Relaxed structures from a DFT study of interstitial Mg at the threading mixed (a+c) dislocation in AlN (P63mc)

They can include metastable forms and reference structures, such as a clean host or a free molecule. Learned potentials proposed many of the starting structures, and made any amorphous part.

The defect in the dipole's cell (Al336MgN336, charge -1, net moment 1 μB), relaxed in r2SCAN:
673
Lattice="18.421 -18.8895 1.8583 18.7425 18.8895 -2.6399 0 0 9.9566" pbc="T T T"
N 13.516 11.845 -1.675
N 21.324 8.984 -1.516
N 22.911 11.657 -1.528
Al 27.485 7.247 -1.412
N 19.854 11.696 -1.392
N 16.722 11.753 -1.413
Al 25.942 9.861 -1.266
N 18.554 14.413 -1.188
N 21.604 14.376 -1.246
N 15.431 14.541 -1.244
Al 26.071 4.572 -1.063
Al 24.44 7.208 -1.084
Al 13.489 9.978 -1.148
Al 15.11 7.22 -0.993
Al 22.885 9.872 -0.989
Al 24.475 12.526 -1.004
Al 23.035 4.523 -0.855
Al 18.263 7.22 -0.877
Al 21.373 7.204 -0.908
Al 16.66 9.929 -0.915
Al 19.798 9.894 -0.871
Al 15.155 12.7 -0.869
N 20.435 17.104 -0.928
N 17.375 17.165 -0.877
Al 27.906 1.994 -0.779
Al 16.832 4.526 -0.8
Al 19.956 4.524 -0.776
Al 21.428 12.571 -0.793
Al 24.828 1.86 -0.702
Al 18.328 12.601 -0.744
Al 34.472 0.991 -0.59
Al 31.284 1.336 -0.552
Al 18.671 1.829 -0.591
Al 21.754 1.826 -0.625
Al 17.082 15.342 -0.515
Al 20.133 15.29 -0.527
N 31.942 4.79 -0.322
Al 18.956 18.021 -0.212
Al 9.446 0.462 -0.062
Al 33.392 3.712 -0.079
N 7.098 4.416 -0.007
Al 6.563 0.786 0.072
Al 3.506 0.874 0.091
Al 13.176 -3.673 0.233
N 28.944 4.733 0.286
N 8.834 7.098 0.3
Al 5.432 3.542 0.402
N 10.405 9.914 0.448
Al 30.26 -6.073 0.508
Al 30.54 3.89 0.5
N 10.38 4.274 0.485
N 27.429 7.283 0.468
N 8.73 -4.662 0.641
Al 8.624 3.441 0.61
N 25.897 9.896 0.618
Al 11.769 -6.367 0.708
Al 7.192 6.211 0.701
N 11.968 7.121 0.655
N 7.182 -7.271 0.799
N 26.05 4.568 0.817
N 24.416 7.217 0.803
N 13.544 9.93 0.771
Al 29.016 6.442 0.877
N 15.133 7.193 0.92
N 22.86 9.891 0.903
N 24.425 12.569 0.883
Al 10.257 -9.014 0.973
Al 10.281 -3.867 1.004
N 13.678 4.42 0.965
N 23.042 4.514 1.038
Al 10.364 6.132 1.043
N 18.275 7.21 1.027
N 21.37 7.203 0.988
Al 27.471 9.027 1.042
N 16.68 9.92 0.993
N 19.793 9.902 1.029
Mg 30.113 -3.107 1.125
N 32.759 -1.553 1.051
N 28.018 1.973 1.115
N 16.854 4.501 1.108
N 19.973 4.51 1.124
N 21.397 12.599 1.104
N 15.204 12.698 1.056
Al 8.752 -6.41 1.209
N 5.846 -4.573 1.185
N 29.701 -1.047 1.219
N 24.868 1.844 1.196
Al 11.94 8.982 1.193
N 18.324 12.62 1.162
N 34.549 1.053 1.309
N 12.5 1.623 1.33
N 15.601 1.773 1.309
N 18.693 1.81 1.311
N 21.78 1.81 1.275
Al 27.641 3.773 1.346
Al 25.988 6.352 1.297
N 26.597 -0.765 1.419
N 31.471 1.228 1.373
Al 13.558 6.267 1.421
Al 24.417 8.987 1.376
Al 13.563 11.742 1.382
N 20.106 15.331 1.372
N 17.099 15.373 1.393
N 7.811 -1.964 1.511
N 20.492 -0.898 1.505
N 23.558 -0.887 1.466
Al 12.157 3.452 1.541
Al 22.934 6.308 1.541
Al 15.089 9.017 1.478
N 28.168 -3.368 1.602
Al 32.625 -3.307 1.59
N 4.755 -1.831 1.631
N 11.323 -1.321 1.635
N 14.345 -0.983 1.631
N 17.421 -0.907 1.555
Al 24.617 3.643 1.623
Al 16.718 6.319 1.603
Al 19.845 6.313 1.637
Al 18.236 9.01 1.603
Al 21.345 8.988 1.568
Al 16.728 11.712 1.643
Al 22.93 11.651 1.561
N 22.322 -14.39 1.724
N 19.205 -14.341 1.745
Al 7.403 -3.744 1.743
N 19.206 -3.605 1.732
N 22.266 -3.612 1.691
N 25.316 -3.588 1.715
Al 34.346 -0.756 1.703
Al 15.319 3.593 1.716
Al 21.549 3.616 1.739
Al 19.858 11.679 1.687
N 18.922 18.065 1.686
Al 31.316 -0.554 1.834
N 9.419 0.493 1.8
Al 26.504 1.042 1.833
Al 18.449 3.62 1.769
N 33.369 3.752 1.795
Al 21.603 14.355 1.842
N 16.152 -14.272 1.899
N 20.923 -11.692 1.873
N 24.071 -11.744 1.928
N 19.418 -8.994 1.949
N 22.532 -9.03 1.917
N 17.83 -6.301 1.947
N 20.913 -6.319 1.851
N 24.027 -6.331 1.869
N 16.158 -3.623 1.853
Al 23.372 0.928 1.902
Al 15.574 14.435 1.943
Al 18.572 14.388 1.902
Al 18.845 -17.973 1.991
N 17.829 -11.646 1.974
N 25.679 -9.044 2.032
N 27.183 -6.276 2.025
Al 4.428 -3.64 2.009
N 6.574 0.825 1.961
Al 14.124 0.846 2.008
N 3.532 0.903 1.989
Al 17.19 0.908 1.981
Al 20.274 0.914 1.954
Al 29.797 1.891 2.027
N 16.343 -8.966 2.123
N 13.15 -3.747 2.099
Al 22.068 -1.794 2.144
Al 25.15 -1.751 2.113
Al 28.154 -1.625 2.074
Al 33.06 1.955 2.07
Al 20.729 -15.295 2.235
N 14.78 -11.572 2.236
N 14.775 -6.33 2.178
Al 18.996 -1.794 2.189
Al 11.178 0.533 2.182
Al 17.365 17.136 2.199
Al 20.418 17.08 2.153
Al 17.655 -15.259 2.318
Al 20.767 -4.508 2.349
Al 23.842 -4.505 2.347
Al 15.936 -1.815 2.275
Al 9.497 -1.482 2.344
Al 6.365 -1.01 2.298
N 5.456 3.577 2.309
Al 22.466 -12.619 2.428
N 13.269 -8.954 2.443
Al 17.718 -4.501 2.439
Al 26.975 -4.42 2.423
Al 12.899 -1.959 2.396
Al 3.276 -0.917 2.37
N 30.368 3.703 2.368
Al 19.364 -12.584 2.457
Al 20.97 -9.908 2.503
Al 24.092 -9.936 2.541
Al 19.388 -7.202 2.508
Al 22.482 -7.22 2.465
Al 25.623 -7.205 2.548
N 30.461 -6.166 2.497
N 8.641 3.446 2.501
Al 16.306 -12.537 2.639
Al 17.89 -9.881 2.613
N 11.717 -6.329 2.586
Al 14.712 -4.543 2.648
N 7.218 6.226 2.61
N 11.725 -11.561 2.655
Al 27.242 -9.942 2.736
Al 16.339 -7.195 2.684
Al 8.201 1.604 2.662
Al 5.124 1.749 2.677
Al 2.046 1.807 2.692
Al 28.815 -7.102 2.833
N 10.153 -3.646 2.773
Al 31.926 4.579 2.753
N 28.961 6.367 2.762
Al 14.843 -9.836 2.874
N 10.203 -8.976 2.854
N 27.428 8.989 2.924
Al 13.304 -12.428 3.034
Al 13.296 -7.196 3.007
N 10.419 6.13 2.965
N 8.695 -6.349 3.088
Al 11.709 -4.544 3.104
Al 7.099 4.381 3.056
N 11.981 8.963 3.111
Al 31.016 -4.401 3.23
N 27.535 3.666 3.231
N 25.935 6.312 3.184
Al 11.788 -9.83 3.259
N 13.588 6.25 3.333
N 24.381 8.968 3.265
N 13.594 11.769 3.296
N 12.142 3.458 3.434
Al 29.091 4.624 3.436
N 22.895 6.284 3.435
Al 8.802 7.09 3.359
N 15.11 9.016 3.39
Al 10.268 -7.236 3.453
N 32.634 -3.334 3.453
N 24.556 3.596 3.515
N 16.717 6.304 3.509
N 19.823 6.297 3.537
N 18.238 9.008 3.506
N 21.327 8.983 3.463
Al 10.373 9.907 3.503
N 22.913 11.657 3.45
N 7.303 -3.655 3.608
N 34.332 -0.715 3.596
N 15.299 3.57 3.623
N 21.504 3.585 3.638
Al 10.418 4.304 3.567
Al 27.488 7.239 3.561
N 16.748 11.728 3.553
N 19.859 11.695 3.586
N 31.341 -0.596 3.709
N 26.432 0.953 3.737
N 18.417 3.595 3.673
Al 11.949 7.134 3.715
Al 25.944 9.859 3.713
N 21.602 14.376 3.736
Al 8.853 -4.617 3.761
N 23.32 0.886 3.804
N 29.58 1.318 3.801
Al 13.511 9.938 3.849
N 18.547 14.416 3.805
N 15.471 14.451 3.82
N 18.882 -17.94 3.892
Al 7.23 -7.25 3.899
N 4.367 -3.59 3.899
N 14.098 0.809 3.903
N 17.155 0.873 3.88
N 20.231 0.88 3.855
Al 26.078 4.573 3.916
Al 24.443 7.207 3.895
N 22.039 -1.828 4.045
N 25.139 -1.796 4.018
N 28.246 -1.713 3.99
N 33.043 2.029 3.959
Al 13.655 4.463 4.027
Al 15.117 7.206 3.99
Al 22.887 9.872 3.99
Al 24.476 12.525 3.976
N 20.749 -15.266 4.137
N 18.958 -1.83 4.087
Al 32.772 -1.591 4.141
N 11.159 0.562 4.056
Al 23.041 4.52 4.123
Al 18.268 7.214 4.103
Al 21.376 7.202 4.071
Al 16.674 9.912 4.067
Al 19.802 9.893 4.109
Al 15.187 12.622 4.145
N 20.429 17.103 4.055
N 17.355 17.157 4.104
N 17.666 -15.22 4.214
N 20.749 -4.532 4.248
N 15.895 -1.856 4.17
N 9.44 -1.373 4.245
N 6.31 -0.954 4.2
Al 27.904 2 4.181
Al 16.836 4.521 4.18
Al 19.961 4.521 4.203
Al 18.331 12.598 4.238
Al 21.429 12.571 4.187
N 22.477 -12.596 4.33
Al 5.865 -4.594 4.285
N 17.677 -4.533 4.332
N 23.867 -4.529 4.251
N 12.88 -2.016 4.274
N 3.228 -0.869 4.27
Al 24.849 1.847 4.27
N 19.362 -12.562 4.354
N 20.961 -9.9 4.402
N 24.099 -9.932 4.448
N 19.36 -7.213 4.404
N 22.471 -7.227 4.369
N 27.08 -4.463 4.357
Al 29.599 -0.554 4.399
Al 34.529 1.005 4.411
Al 31.442 1.18 4.365
Al 12.503 1.691 4.4
Al 15.587 1.803 4.384
Al 18.676 1.826 4.388
Al 21.765 1.822 4.352
N 16.285 -12.521 4.528
N 17.865 -9.877 4.505
N 25.628 -7.222 4.461
N 14.648 -4.583 4.531
Al 23.57 -0.877 4.545
Al 26.647 -0.815 4.514
Al 17.049 15.335 4.503
Al 20.123 15.289 4.459
Al 17.395 -17.028 4.616
N 16.29 -7.216 4.573
Al 7.758 -2.037 4.613
Al 17.412 -0.885 4.634
Al 20.488 -0.884 4.583
N 8.153 1.668 4.552
N 2.007 1.85 4.591
N 5.086 1.796 4.575
N 31.827 4.642 4.637
N 27.265 -9.961 4.652
N 28.827 -7.155 4.744
Al 4.728 -1.861 4.711
Al 11.295 -1.202 4.733
Al 14.335 -0.942 4.708
Al 19.239 -14.37 4.827
Al 22.343 -14.415 4.798
N 14.792 -9.863 4.762
Al 19.208 -3.591 4.812
Al 22.29 -3.597 4.766
Al 25.414 -3.566 4.771
Al 18.94 18.016 4.768
N 13.236 -12.506 4.912
N 13.236 -7.23 4.89
Al 20.913 -6.306 4.928
Al 24.025 -6.312 4.943
Al 16.162 -3.601 4.94
Al 9.449 0.462 4.915
Al 33.388 3.697 4.887
Al 16.192 -14.321 4.988
Al 20.936 -11.701 4.951
Al 24.066 -11.749 4.996
Al 19.427 -8.993 5.03
Al 22.529 -9.021 4.992
Al 17.836 -6.294 5.032
N 11.62 -4.627 4.972
N 30.462 -4.33 5.002
Al 28.656 -3.511 4.958
N 7.097 4.415 4.971
Al 17.855 -11.665 5.058
N 11.738 -9.869 5.14
Al 25.661 -9.033 5.098
Al 27.174 -6.271 5.084
Al 6.567 0.787 5.051
Al 3.515 0.875 5.071
Al 16.361 -8.98 5.214
Al 13.178 -3.674 5.212
Al 14.812 -11.637 5.339
N 10.208 -7.273 5.331
Al 14.795 -6.317 5.274
N 28.989 4.62 5.302
N 8.831 7.092 5.275
Al 5.433 3.542 5.38
N 27.438 7.25 5.437
N 10.395 9.893 5.416
Al 13.309 -8.981 5.539
Al 30.373 -6.188 5.506
N 10.38 4.273 5.462
N 8.731 -4.662 5.62
Al 8.624 3.44 5.588
N 11.967 7.118 5.633
N 25.903 9.885 5.596
Al 11.769 -6.367 5.688
Al 30.548 3.818 5.743
Al 7.19 6.208 5.679
Al 11.784 -11.619 5.758
N 7.182 -7.272 5.778
N 26.059 4.553 5.798
Al 29.017 6.389 5.849
N 24.421 7.211 5.782
N 13.526 9.942 5.765
N 13.678 4.42 5.943
N 15.131 7.198 5.902
N 22.861 9.89 5.882
N 24.424 12.565 5.862
Al 10.258 -9.016 5.955
Al 10.281 -3.866 5.985
N 32.715 -1.567 6.018
N 23.044 4.511 6.015
Al 10.363 6.13 6.021
N 18.275 7.212 6.006
N 21.371 7.203 5.966
Al 27.476 9.003 6.016
N 16.677 9.925 5.974
N 19.791 9.906 6.008
N 15.168 12.651 6.043
N 27.933 1.923 6.06
N 16.854 4.503 6.088
N 19.973 4.511 6.103
N 18.304 12.62 6.14
N 21.39 12.599 6.083
Al 8.752 -6.41 6.189
N 5.846 -4.574 6.165
Al 32.368 -3.411 6.157
N 31.399 1.382 6.243
N 24.858 1.826 6.17
Al 11.932 8.978 6.176
N 29.582 -0.616 6.276
N 34.504 1.046 6.317
N 12.5 1.623 6.308
N 15.601 1.773 6.287
N 18.692 1.809 6.289
N 21.778 1.808 6.252
Al 27.623 3.713 6.349
Al 25.991 6.339 6.279
N 23.571 -0.894 6.444
N 26.627 -0.834 6.401
Al 13.556 6.268 6.4
Al 24.418 8.983 6.354
Al 13.503 11.793 6.368
N 20.055 15.326 6.355
N 16.953 15.364 6.388
N 17.358 -16.982 6.517
N 7.81 -1.964 6.491
N 17.423 -0.908 6.533
N 20.497 -0.899 6.482
Al 12.157 3.452 6.519
Al 22.934 6.306 6.519
Al 15.08 9.031 6.457
Al 21.343 8.989 6.546
Al 22.926 11.652 6.54
N 4.753 -1.831 6.611
N 11.322 -1.323 6.614
N 14.345 -0.984 6.61
Al 24.615 3.631 6.599
Al 16.716 6.322 6.582
Al 19.844 6.315 6.616
Al 18.231 9.015 6.582
Al 16.705 11.726 6.636
N 22.323 -14.389 6.702
N 19.206 -14.338 6.724
Al 7.402 -3.744 6.723
N 19.213 -3.607 6.708
N 22.291 -3.612 6.664
N 25.39 -3.592 6.664
Al 34.309 -0.787 6.697
Al 15.319 3.593 6.694
Al 18.449 3.621 6.747
Al 21.549 3.615 6.717
Al 19.846 11.686 6.665
N 18.888 18.056 6.663
N 20.916 -6.318 6.829
N 24.036 -6.331 6.848
N 16.159 -3.625 6.831
Al 31.334 -0.547 6.8
N 9.419 0.493 6.778
Al 26.456 0.99 6.821
N 33.367 3.79 6.762
Al 21.574 14.358 6.819
Al 15.265 14.469 6.767
N 16.14 -14.276 6.876
N 20.922 -11.69 6.851
N 24.07 -11.744 6.905
N 19.416 -8.995 6.926
N 22.532 -9.028 6.895
N 17.829 -6.305 6.926
N 28.561 -3.518 6.857
N 6.572 0.825 6.94
Al 20.272 0.913 6.931
Al 23.361 0.921 6.881
Al 29.528 1.249 6.857
Al 18.483 14.394 6.872
Al 18.865 -17.969 6.973
N 17.823 -11.649 6.95
N 25.675 -9.048 7.007
N 27.184 -6.313 6.985
Al 4.425 -3.64 6.99
Al 14.124 0.845 6.986
N 3.528 0.902 6.969
Al 17.19 0.907 6.959
N 16.333 -8.98 7.102
N 13.149 -3.75 7.078
Al 22.072 -1.796 7.119
Al 25.156 -1.768 7.097
Al 28.236 -1.66 7.056
Al 33.006 2.007 7.075
Al 20.393 17.079 7.128
Al 20.731 -15.293 7.213
N 14.757 -11.614 7.22
N 14.772 -6.336 7.157
Al 18.998 -1.796 7.166
Al 11.178 0.533 7.161
Al 17.316 17.129 7.177
Al 17.658 -15.251 7.299
Al 20.778 -4.507 7.324
Al 23.87 -4.503 7.313
Al 15.937 -1.816 7.253
Al 9.495 -1.478 7.321
Al 6.362 -1.01 7.278
N 5.455 3.575 7.287
Al 19.364 -12.582 7.436
Al 22.465 -12.619 7.406
N 13.263 -8.97 7.421
Al 22.483 -7.218 7.445
N 30.394 -6.213 7.391
Al 17.721 -4.503 7.416
Al 26.979 -4.464 7.353
Al 12.899 -1.961 7.375
Al 3.27 -0.918 7.351
Al 20.969 -9.906 7.481
Al 24.089 -9.938 7.519
Al 19.389 -7.202 7.487
Al 25.618 -7.214 7.535
N 8.641 3.445 7.479
N 30.422 3.771 7.518
Al 16.306 -12.543 7.623
N 11.718 -11.596 7.632
Al 17.889 -9.883 7.592
N 11.716 -6.336 7.565
Al 14.712 -4.548 7.626
Al 8.201 1.603 7.64
N 7.216 6.221 7.588
Al 27.234 -9.953 7.713
Al 16.336 -7.203 7.662
Al 5.121 1.748 7.655
Al 2.038 1.804 7.671
N 28.948 6.393 7.722
N 10.207 -8.992 7.834
Al 28.778 -7.14 7.81
N 10.152 -3.651 7.756
Al 31.968 4.658 7.791
Al 14.832 -9.86 7.851
Al 30.275 -4.347 7.885
N 10.418 6.128 7.944
N 27.424 8.992 7.899
Al 13.279 -12.506 7.99
Al 13.295 -7.208 7.985
N 32.135 -3.494 8.032
Al 7.098 4.378 8.034
N 8.695 -6.355 8.066
Al 11.708 -4.55 8.084
N 11.969 8.967 8.093
Al 11.788 -9.858 8.24
N 27.518 3.65 8.212
N 25.935 6.312 8.166
N 24.38 8.969 8.243
N 13.585 6.253 8.311
Al 8.8 7.085 8.338
Al 10.268 -7.247 8.431
N 12.142 3.459 8.412
Al 29.05 4.652 8.394
N 22.892 6.286 8.413
N 15.094 9.039 8.366
N 24.544 3.6 8.489
Al 10.418 4.305 8.546
N 16.711 6.312 8.487
N 19.819 6.301 8.515
N 18.228 9.018 8.485
Al 10.357 9.902 8.487
N 7.298 -3.658 8.587
N 34.253 -0.77 8.58
N 15.298 3.572 8.6
N 21.498 3.588 8.615
Al 8.849 -4.622 8.739
N 31.328 -0.536 8.659
N 26.394 0.969 8.723
N 29.45 1.167 8.713
N 18.413 3.598 8.651
Al 11.948 7.138 8.694
N 20.222 0.883 8.832
N 23.303 0.89 8.783
N 18.869 -17.943 8.873
Al 7.23 -7.258 8.876
N 4.35 -3.593 8.88
N 28.126 -1.688 8.918
N 14.097 0.81 8.881
N 17.151 0.875 8.858
N 22.014 -1.827 9.02
N 25.088 -1.8 9.002
N 11.157 0.563 9.035
N 32.995 2.051 8.954
Al 13.654 4.466 9.004
N 20.746 -15.268 9.115
N 15.891 -1.855 9.148
N 18.947 -1.829 9.064
Al 32.645 -1.665 9.09
N 17.662 -15.222 9.193
N 20.719 -4.535 9.221
N 23.777 -4.539 9.213
N 26.767 -4.55 9.222
N 9.437 -1.373 9.222
N 6.303 -0.956 9.179
N 3.214 -0.872 9.248
N 19.362 -12.563 9.331
N 22.475 -12.6 9.308
N 22.457 -7.236 9.346
Al 5.855 -4.595 9.263
N 17.668 -4.532 9.308
N 12.878 -2.015 9.252
N 20.959 -9.903 9.38
N 24.091 -9.942 9.426
N 19.355 -7.214 9.382
N 25.597 -7.25 9.445
Al 29.569 -0.616 9.379
Al 12.502 1.691 9.378
Al 15.585 1.805 9.362
N 16.293 -12.512 9.508
N 17.867 -9.875 9.483
N 16.291 -7.211 9.549
N 14.646 -4.581 9.509
Al 23.537 -0.871 9.526
Al 26.588 -0.783 9.484
N 8.15 1.667 9.53
Al 17.374 -17.032 9.6
N 27.255 -9.975 9.63
N 29.776 -4.443 9.613
Al 7.755 -2.038 9.59
Al 17.406 -0.883 9.612
Al 20.473 -0.88 9.562
N 1.995 1.846 9.569
N 5.081 1.794 9.553
N 14.798 -9.847 9.733
N 28.77 -7.191 9.727
Al 22.242 -3.596 9.746
Al 28.168 -3.49 9.7
Al 4.718 -1.862 9.689
Al 11.293 -1.201 9.71
Al 14.332 -0.94 9.686
Al 19.238 -14.372 9.806
Al 22.341 -14.418 9.777
Al 19.193 -3.589 9.791
Al 25.275 -3.576 9.77
N 13.25 -12.467 9.862
Al 20.936 -11.704 9.93
N 13.236 -7.228 9.868
Al 20.905 -6.307 9.906
Al 24.005 -6.316 9.917
Al 16.157 -3.599 9.918
Al 16.198 -14.312 9.969
Al 24.064 -11.755 9.975
Al 17.861 -11.662 10.039
Al 19.428 -8.993 10.008
Al 22.526 -9.026 9.97
Al 17.835 -6.291 10.009
N 11.622 -4.628 9.95
N 11.74 -9.863 10.118
Al 25.652 -9.046 10.078
Al 27.127 -6.269 10.063
Al 16.365 -8.972 10.19
Al 14.82 -11.615 10.308
N 10.208 -7.272 10.309
Al 14.795 -6.315 10.25
Al 13.31 -8.978 10.515
Al 11.784 -11.615 10.731
N 17.332 -16.995 11.492
